| crystal | system | functional | remark | log10 k (s⁻¹) for barrier crossing from the adsorbed state, 100 °C | log10 k (s⁻¹) for barrier crossing from the adsorbed state, 200 °C | log10 k (s⁻¹) for barrier crossing from the adsorbed state, 300 °C | log10 k (s⁻¹) for barrier crossing from the adsorbed state, 400 °C |
|---|---|---|---|---|---|---|---|
| α-cristobalite SiO2(101) with 4.9 single silanols per nm² | reaction O-AlEt2* + O3 → O-AlEt(OOOEt)* (oxidant's insertion; following O-H* + AlEt3 → O-AlEt2* + C2H6; the grafted Al is bonded to one O and one OH of the surface), 1.63 nm² cell | transition-state theory on HSE06-D3(BJ)//r²SCAN+rVV10 | not checked against measurements; a barrierless path may exist; a lower path may exist; a spin crossing wasn't calculated; an electron probably moves on adsorption; its electronic state is in doubt; one determinant describes ozone poorly; the surface has already gained unpaired spins | 10.0 | 10.5 | 10.8 | 11.0 |